{"compound": "Pt3Ba8P", "space_group": "R-3m, #166", "method": "r2SCAN+rVV10", "G [GPa]": 6, "E [GPa]": 16}
{"compound": "AlHg2AgS4", "space_group": "I-4, #82", "method": "DFT (r2SCAN)", "compression modulus [GPa]": 64}
{"compound": "InSbO4 (indium antimonate)", "space_group": "P2_1/c, #14", "method": "r2SCAN, from the elastic constants", "compressional wave speed in the polycrystal [km/s]": 6.76, "shear-wave speed in the polycrystal [km/s]": 3.65, "θD from the elastic constants Cij [K]": 513}
{"compound": "MgZn4Se5", "space_group": "P3m1", "method": "Boltzmann equation in r2SCAN+rVV10", "ratio of κL in the most conductive direction to that in the least conductive at 300 K (Boltzmann transport, r²SCAN)": 1.56, "lowest principal lattice thermal conductivity at 300 K from the phonon Boltzmann equation with r2SCAN force constants [W/mK]": 8.97, "⟨Γ/ω⟩ (phonon BTE, r2SCAN, 300 K) [%]": 0.92, "orientation-averaged phonon thermal conductivity at 300 K from r²SCAN Boltzmann transport calculations [W/mK]": 12.29}
{"compound": "AlKH2", "space_group": "Cmcm, #63", "method": "strained cells' stresses (r2SCAN)", "longitudinal modulus CL as entered in AMSET [GPa]": 36}
{"compound": "InSbTe3", "space_group": "R3m, #160", "method": "HSEsol", "theoretical Eg^dir [eV]": 0.86, "theoretical band gap in the presence of spin-orbit coupling [eV]": 0.08, "ρ_calc [g/cm^3]": 6.58, "signed distance to the hull of all other phases (positive above) [meV/atom]": 29}
{"compound": "(33-1) Mg3TeSe2 surface", "space_group": "Cc, #9", "method": "DFT (r2SCAN)", "surface energy per unit area [J/m²]": 0.48}
{"compound": "HoPtSn", "space_group": "P-62m", "method": "DFT (r2SCAN)", "ρ_calc [g/cm^3]": 12.44, "signed distance to the hull of all other phases (positive above) [meV/atom]": -152, "density of states at the Fermi level [per eV per atom]": 0.28}
{"compound": "SnCu2O3", "space_group": "Cmc2_1, #36", "method": "hybrid DFT (HSE06)", "theoretical bandgap energy [eV]": 0.85}
{"compound": "Ho5SiS5", "space_group": "Cm, #8", "method": "r2SCAN, with independent particles", "film k at 365 nm": 0.73, "film RI at 365 nm": 2.50}
{"compound": "Ti2NiO5", "space_group": "Cmcm, #63", "system": "temperature: 300, grain: 4", "method": "r2SCAN+U", "four-phonon scattering fraction for heat-carrying modes at 300 K from the Boltzmann transport equation with r2SCAN+U [%]": 7.0, "Λ50 (r2SCAN+U phonon BTE, 300 K) [nm]": 56.9}
{"compound": "(110) BeCdSe2 surface", "space_group": "Pna2_1, #33", "method": "DFT (r2SCAN)", "surface energy per unit area [J/m²]": 0.38}
{"compound": "AcN (actinium nitride)", "space_group": "Fm-3m, #225", "method": "DFT (r2SCAN)", "ρ_calc [g/cm^3]": 9.44, "signed distance to the hull of all other phases (positive above) [meV/atom]": 5, "cohesive energy per atom [eV/atom]": 5.44, "density of states at the Fermi level [per eV per atom]": 0.03}
{"compound": "SnPtO4", "space_group": "I4_1md, #109", "method": "G0W0@r2SCAN, before the exciton", "theoretical G0W0 band gap without excitonic effects [eV]": 2.53}
{"compound": "Sn3Ca2O8", "space_group": "C2/m, #12", "system": "temperature: 300", "method": "Boltzmann equation in PET-MAD, on a structure that the potential relaxed and DFT didn't", "relative coherence contribution to the lattice thermal conductivity at 300 K (BTE, machine-learned potential) [%]": 2.79, "MLIP-BTE ratio of four-phonon to total scattering for heat-conducting modes at T = 300 K [%]": 2.7, "MLIP-BTE mean free path Λ50 at 50% thermal conductivity accumulation at 300 K [nm]": 65.9, "phonon thermal conductivity along a at 300 K from the BTE with MLIP force constants [W/mK]": 7.06, "lattice thermal conductivity along the b axis at 300 K from the Boltzmann transport equation with a machine-learning potential [W/mK]": 11.61, "κL along c at 300 K (MLIP-BTE) [W/mK]": 11.60}
{"compound": "HgCu3Te2", "space_group": "C2/m, #12", "method": "r2SCAN+rVV10", "atomic volume [Å³/atom]": 21.9}